formula  space group  case  functional  calculated band gap [eV]  experiment
Al2PAs  P3m1, no. 156  -  HSE06@PBE  2.02  -
PbGeI4  C2/m, no. 12  -  WC  1.09  -
K4Cl3Br  R-3m, no. 166  (0001) biaxial strain, ε_∥ = +3%, ε_⊥ = 0  hybrid DFT (HSE06)  5.77  -
lanthanum magnesium germanide (LaMg2Ge2)  P-3m1, no. 164  same cell size and shape as LaAl2Ge2  DFT-PBEsol  0.00  -
ε-FeSi  -  -  DFT (r2SCAN)  0.33  band gap 0.05 eV (B20, at low temperature, approximate)
titanium oxide (TiO2)  P4_2/nmc, no. 137  same cell size and shape as ZrO2  GW (G₀W₀@PBE)  2.78  unstrained TiO2 (tetragonal): band gap 3.05 eV
BAlP2  P-4m2  +4.5% shear strain between [110] and [001]  r²SCAN+rVV10  0.68  -
tungsten selenide (WSe2)  -  free-standing 2D crystal, -1% equibiaxial in-plane strain  HSE06@PBE  2.08  -
BaSrAs4O12  P2/m  -  DFT-PBE  3.14  -
calcium aluminum hafnium oxide (CaAl2HfO6)  R32, no. 155  pressurized to 10 GPa  DFT (LDA)  4.01  -
Hf3Zr2C2N3  R3m, no. 160  -  PW91  0.00  -
PrLuAgZn  P4mm  -  WC  0.00  -
NiAs-type MnSb  -  alternating spin-up and spin-down (10-10) planes  MS2  0.00  -
FeSi-type OsSi  P213  -  GW (G₀W₀@PBE)  0.85  band gap 0.34 eV (direct)
SiGe2N4  P2_1/m, no. 11  strained +6.75% in shear between [001] and [010]  HSE06@PBE  4.17  -
SnGeSi2O8  C2  +1.6% uniaxial strain along [100]  HSE06@PBE  5.34  -
SiTa  I-4m2  -  r²SCAN+rVV10  0.00  -
In2TeSe  P-6m2  +1.5% biaxial strain in the (0001) plane  PBEsol+D3  0.00  -
Au-In-Sn-Bi compound Au6In4SnBi  C2/m, no. 12  -  DFT (r2SCAN)  0.00  -
PbBrI  -  sheet  DFT-PBE  2.70  -
TaNb3C2N2  Pmm2  -2.25% biaxial strain in the (100) plane  DFT-PBEsol  0.00  -
InGaO3  R3c  +1.6% uniaxial strain along [11-20]  vdW-DF-cx  1.61  unstrained InGaO3 (β-Ga2O3 type, C2/m): band gap 3.3 eV (approximate)
tantalum niobium nitride (Ta5NbN6)  P-62m, no. 189  -  DFT (r2SCAN)  0.00  -
GeHfO3  Amm2, no. 38  -  PBE0  4.23  -